formula  symmetry  system  functional  result
Cu2SrSe2(11-20)  P-3m1, #164  4.1 Å film  PBEsol  surface energy γ 0.40 J/m2
B4P3N  Imm2  -  HSE06  electron effective mass 0.37 m₀